* monoclinic In2S3SeZn in Cm: DFT (r2SCAN) atomic volume 25.1 Å³ per atom
* hexagonal Pd2Si: DFT (r2SCAN) average DOS within approximately ±0.2 eV of the Fermi level 0.192 states/eV per atom